First-principles data

r²SCAN+rVV10//rev-vdW-DF2 run on the reaction SiH3N(CH3)2* → N(CH3)2* + SiH3* on Si-terminated TaSi2(10-12) precovered with 6.5 I per nm², 1.53 nm² cell (remark: the same calculation in rev-vdW-DF2 missed its lab check on clean surfaces' barriers; the surface itself rearranges; the layer rearranges into a higher form than its reference, and a lower one may exist; the search may have missed a lower arrangement of the layer) finished: E_TS relative to the gas-phase reactant = 2.64 eV
optB88-vdW//rev-vdW-DF2 run on elementary step RuOF4* → RuOF3* + F* on B-covered Ru(0001) with 23.6 preadsorbed B atoms per nm², cell cross-section 1.02 nm^2 (remark: the same calculation in rev-vdW-DF2 missed its lab check on clean surfaces' barriers; the layer has a lower arrangement that the search missed; the search may have missed a lower arrangement of the layer) finished: E_TS relative to the gas-phase reactant = -4.67 eV
rev-vdW-DF2 run on cleavage of SiH3Cl* into SiH2Cl* + H* on a CoSi2(111) slab terminated by Si and pre-covered by 1.3 diisopropylacetamidinate per nm², 1.49 nm² cell, iPr-amd: N,N'-diisopropylacetamidinate (remark: this method missed its lab check on clean surfaces' barriers; any barrier to entering the layer is left out; DFT didn't follow the whole path) finished: E_TS relative to the gas-phase reactant = 0.19 eV
RPBE//rev-vdW-DF2 run on reaction CO* → C* + O* on Si-terminated Mo3Si(110) precovered with 3.0 CO per nm², cell cross-section 1.35 nm^2 (remark: any barrier to entering the layer is left out) finished: E_TS relative to the gas-phase reactant = 0.83 eV
RPBE//rev-vdW-DF2 run on the reaction SiClI3* → SiI3* + Cl* on Ni/Si-terminated NiSi(010) (axes b < a < c) (remark: it probably has a faster way to split; only an estimate, as no saddle converged; a reactant or product has no intact minimum) finished: E_TS relative to the gas-phase reactant = 0.13 eV
r²SCAN+rVV10//rev-vdW-DF2 run on the reaction MoH2Cp2* → MoH2(cyclo[CCHCHCHCH])(Cp)* + H* on Mo(111) (remark: the same calculation in rev-vdW-DF2 missed its lab check; it probably has a faster way to split; only an estimate, as no saddle converged; further bonds break past the saddle) finished: E_TS relative to the gas-phase reactant = -4.45 eV
r²SCAN+rVV10//rev-vdW-DF2 run on the reaction SiH3N(CH3)2* → SiH2N(CH3)2* + H* on Si-terminated C54-TiSi2(111) precovered with 8.8 Br per nm², 1.36 nm² cell (remark: the same calculation in rev-vdW-DF2 missed its lab check on clean surfaces' barriers; the layer has a lower arrangement that the search missed; the surface itself rearranges; the search may have missed a lower arrangement of the layer; may include a further rebuilding of the surface; the layer is metastable) finished: E_TS relative to the gas-phase reactant = 1.07 eV
RPBE//rev-vdW-DF2 run on elementary step Rh(CH2CHCH2)3* → Rh(CH2CHCH2)2(CH2CHCH)* + H* on CO-covered Rh(211) with 7.3 preadsorbed CO per nm², cell cross-section 1.78 nm^2 (remark: the barrier may be too high, as the path starts above the reactants' lowest state; any barrier to entering the layer is left out) finished: E_TS relative to the gas-phase reactant = 2.90 eV